Computed values

Calculations on CaScTiPt₂ (I-4m2, #119) with GGA-PBEsol yield an elastic stiffness coefficient c33 of 153.3 GPa, an elastic stiffness coefficient c44 of 29.08 GPa, a free-carrier plasma energy averaged over all directions of 2.835 eV, a Drude plasma frequency for light polarized in the basal plane of 2.920 eV, an ωp ∥ c of 2.656 eV and an orientation-averaged ρλ product of 16.49 10⁻¹⁶ Ω m².
With GGA-PBEsol, we obtain for SrRh₂SiAs (I4mm, #107) an elastic stiffness coefficient c33 of 108.0 GPa, an elastic stiffness coefficient c44 of 71.39 GPa, a free-carrier plasma energy averaged over all directions of 3.519 eV, a Drude plasma frequency for light polarized in the basal plane of 3.302 eV, an ωp ∥ c of 3.917 eV and an orientation-averaged ρλ product of 17.06 10⁻¹⁶ Ω m².
Calculations on CaLa₂Se₃ (P-3m1, #164) with GGA-PBEsol yield an elastic stiffness coefficient c33 of 94.17 GPa, an elastic stiffness coefficient c44 of 54.21 GPa, a free-carrier plasma energy averaged over all directions of 3.365 eV, a Drude plasma frequency for light polarized in the basal plane of 3.866 eV, an ωp ∥ c of 2.020 eV and an orientation-averaged ρλ product of 23.53 10⁻¹⁶ Ω m².
Calculations on YAg₂Ga₂ (I4/mmm, #139) with GGA-PBEsol yield an elastic stiffness coefficient c33 of 134.8 GPa, an elastic stiffness coefficient c44 of 37.77 GPa, a Poisson's ratio (Voigt–Reuss–Hill average) of 0.361, a polycrystalline longitudinal elastic wave velocity vl of 4.155 km s⁻¹, a vt (polycrystal) of 1.938 km s⁻¹ and a Debye temperature derived from elastic moduli of 243.3 K.
With HSE06 hybrid DFT, we obtain for ZrMoN (P4/nmm, #129) an elastic stiffness coefficient c33 of 468.2 GPa, an elastic stiffness coefficient c44 of 126.6 GPa, a Poisson's ratio (Voigt–Reuss–Hill average) of 0.255, a polycrystalline longitudinal elastic wave velocity vl of 7.548 km s⁻¹, a vt (polycrystal) of 4.328 km s⁻¹ and a Debye temperature derived from elastic moduli of 604.9 K.
Calculations on K₂AgOBr (P4/mmm, #123) with r2SCAN meta-GGA yield an elastic stiffness coefficient c33 of 135.4 GPa, an elastic stiffness coefficient c44 of 13.46 GPa, a Poisson's ratio (Voigt–Reuss–Hill average) of 0.265, a polycrystalline longitudinal elastic wave velocity vl of 3.898 km s⁻¹, a vt (polycrystal) of 2.205 km s⁻¹ and a Debye temperature derived from elastic moduli of 251.1 K.
Calculations on MgAl₂Se₄ (P-42m, #111) with GGA-PBEsol yield an elastic stiffness coefficient c33 of 53.02 GPa, an elastic stiffness coefficient c44 of 22.32 GPa, a Poisson's ratio (Voigt–Reuss–Hill average) of 0.298, a polycrystalline longitudinal elastic wave velocity vl of 4.207 km s⁻¹, a vt (polycrystal) of 2.257 km s⁻¹ and a Debye temperature derived from elastic moduli of 257.3 K.
Calculations on BaIr₂Sb₂ (I4/mmm, #139) with r2SCAN meta-GGA yield an elastic stiffness coefficient c33 of 80.59 GPa, an elastic stiffness coefficient c44 of 29.01 GPa, a Poisson's ratio (Voigt–Reuss–Hill average) of 0.294, a polycrystalline longitudinal elastic wave velocity vl of 3.474 km s⁻¹, a vt (polycrystal) of 1.877 km s⁻¹ and a Debye temperature derived from elastic moduli of 213.3 K.
With GGA-PBEsol, we obtain for Rb3WO3F3 (R3) an elastic stiffness coefficient c33 of 34.51 GPa, an elastic stiffness coefficient c44 of 16.68 GPa, a Poisson's ratio (Voigt–Reuss–Hill average) of 0.326, a polycrystalline longitudinal elastic wave velocity vl of 3.215 km s⁻¹, a vt (polycrystal) of 1.633 km s⁻¹ and a Debye temperature derived from elastic moduli of 204.6 K.
With GGA-PBEsol, we obtain for V4GaC2As (P-6m2) an elastic stiffness coefficient c33 of 330.0 GPa, an elastic stiffness coefficient c44 of 168.7 GPa, a Poisson's ratio (Voigt–Reuss–Hill average) of 0.233, a polycrystalline longitudinal elastic wave velocity vl of 7.495 km s⁻¹, a vt (polycrystal) of 4.422 km s⁻¹ and a Debye temperature derived from elastic moduli of 644.9 K.
Calculations on Sc4AlC2Sb (P-6m2) with GGA-PBEsol yield an elastic stiffness coefficient c33 of 187.8 GPa, an elastic stiffness coefficient c44 of 54.96 GPa, a Poisson's ratio (Voigt–Reuss–Hill average) of 0.245, a polycrystalline longitudinal elastic wave velocity vl of 6.520 km s⁻¹, a vt (polycrystal) of 3.791 km s⁻¹ and a Debye temperature derived from elastic moduli of 483.5 K.
With GGA-PBEsol, we obtain for CaHfNbIr₂ (I-4m2, #119) an elastic stiffness coefficient c33 of 215.2 GPa, an elastic stiffness coefficient c44 of 39.06 GPa, a free-carrier plasma energy averaged over all directions of 3.281 eV, a Drude plasma frequency for light polarized in the basal plane of 3.270 eV, an ωp ∥ c of 3.303 eV and an orientation-averaged ρλ product of 18.76 10⁻¹⁶ Ω m².
Calculations on Mo3Pt2Cu3 (P-4m2) with GGA-PBEsol yield an elastic stiffness coefficient c33 of 330.9 GPa, an elastic stiffness coefficient c44 of 116.4 GPa, a Poisson's ratio (Voigt–Reuss–Hill average) of 0.342, a polycrystalline longitudinal elastic wave velocity vl of 5.243 km s⁻¹, a vt (polycrystal) of 2.567 km s⁻¹ and a Debye temperature derived from elastic moduli of 357.4 K.
Calculations on NbRh₂Al₃ (P4/mmm, #123) with GGA-PBEsol yield an elastic stiffness coefficient c33 of 256.1 GPa, an elastic stiffness coefficient c44 of 124.6 GPa, a Poisson's ratio (Voigt–Reuss–Hill average) of 0.281, a polycrystalline longitudinal elastic wave velocity vl of 6.512 km s⁻¹, a vt (polycrystal) of 3.595 km s⁻¹ and a Debye temperature derived from elastic moduli of 492.4 K.
With HSE06 hybrid DFT, we obtain for CaAg2In (P4/mmm) an elastic stiffness coefficient c33 of 62.53 GPa, an elastic stiffness coefficient c44 of 23.38 GPa, a Poisson's ratio (Voigt–Reuss–Hill average) of 0.317, a polycrystalline longitudinal elastic wave velocity vl of 3.355 km s⁻¹, a vt (polycrystal) of 1.736 km s⁻¹ and a Debye temperature derived from elastic moduli of 203.8 K.
Calculations on BeCd₂S₃ (I-4m2, #119) with r2SCAN meta-GGA yield an elastic stiffness coefficient c33 of 107.9 GPa, an elastic stiffness coefficient c44 of 28.89 GPa, a Poisson's ratio (Voigt–Reuss–Hill average) of 0.344, a polycrystalline longitudinal elastic wave velocity vl of 4.907 km s⁻¹, a vt (polycrystal) of 2.396 km s⁻¹ and a Debye temperature derived from elastic moduli of 289.1 K.